Calculated properties

L1₁-ordered PtCu by WC => electronic density of states near the Fermi level (within about 0.2 eV) 0.436 states/eV per atom, average electron speed at the Fermi level 7.266 10⁵ m/s, isotropically averaged Drude plasma energy 6.918 eV, basal-plane Drude plasma energy ħω_p 7.744 eV, intraband plasma energy for polarisation parallel to the c axis 4.861 eV, mean ρ0 × λ over crystal directions 8.346 10⁻¹⁶ Ω m²
NbRuIrCo [Pmmm] by DFT-LDA => electronic density of states near the Fermi level (within about 0.2 eV) 0.812 states/eV per atom, average electron speed at the Fermi level 4.248 10⁵ m/s
MoTi3Si4 [Pmm2] by HSEsol => electronic density of states near the Fermi level (within about 0.2 eV) 0.321 states/eV per atom
PtGe2 [Pnnm] by optPBE-vdW => electronic density of states near the Fermi level (within about 0.2 eV) 0.406 states/eV per atom